Computed values

According to DFT-r2SCAN, tetragonal ordered LaIn0.5Ga2Al1.5 [P-4m2] has a N(E_F) of 0.37 per eV per atom.
At the DFT-r2SCAN level, orthorhombic Cr5CoRh6 [Immm] shows a N(E_F) of 0.87 per eV per atom.
According to DFT-r2SCAN, tetragonal FeRhPdPt [I-4m2] has a N(E_F) of 0.53 per eV per atom.
At the DFT-r2SCAN level, Y4Ni3Pt [Pmm2] shows a N(E_F) of 0.73 per eV per atom.